Calculated properties

SCAN predicts that W substituting for Zr in HfZrVN3 (P3m1) (1 in 4) (remark: doubtful: the cells may differ in a second way, such as a distortion that only some of them made, so their differences needn't come from the stated change) has a N(E) within ~0.4 eV of EF of 0.314 states/eV per atom.
LDA predicts that ScSbSeTe2 (R3m, rhombohedral) has a N(E) within ~0.4 eV of EF of 0.068 states/eV per atom.
PBEsol predicts that LuAu2In (Fm-3m, cubic) has a N(E) within ~0.4 eV of EF of 0.368 states/eV per atom, an intraband plasma frequency ωp (isotropic average) of 6.716 eV and a ρ × λ (directional average) of 10.71 10⁻¹⁶ Ω m².
PBEsol predicts that Si_Ge (next to 3 Ge and 1 Sn) in SnGe2C (R3m, rhombohedral) (sublattice concentration 1/14) has a N(E) within ~0.4 eV of EF of 0.080 states/eV per atom.